Simulation summary

1. Ca4SiI2Br2 [P-42m]: PET-OMAD-S (machine-learned potential) highest zone-centre vibration of the computed cell 242.5 cm⁻¹
2. indium gallium aluminum oxide (InGaAl₂O₆) [R3, #146], neutral Al vacancy defect (site 1 of 2), 40-atom supercell: PBEsol mean outward shift of the defect site's first shell of neighbours 0.241 Å, largest shift of a host atom 0.384 Å